At the r2SCAN+rVV10 level, the reaction Co(C5H5)* + H2 → CoH* + CpH on amorphous HfO$_{2}$ surface with an OH density of 6.7 nm⁻² and chemisorbed O-Co(C$_{5}$H$_{5}$)* formed when cobaltocene reacts at O-H* and releases CpH (supercell area of 1.19 nm²) (remark: one patch of a glass that a learned potential made; the precursor's own reaction is doubtful; the reference surface relaxed to a lower form) shows a length of the new Co-H bond in the product of 1.55 Å. According to r2SCAN+rVV10, the reaction Co(C5H5)* + H2 → CoH* + CpH on Cu2O(100) with 5.6 bridging OH per nm² (a model of copper's native oxide), carrying the product of O-H* + CoCp2 → O-Co(C5H5)* + CpH (supercell area of 1.43 nm²) (remark: its electronic state is in doubt; the precursor's own reaction is doubtful) has a length of the new Co-H bond in the product of 1.59 Å.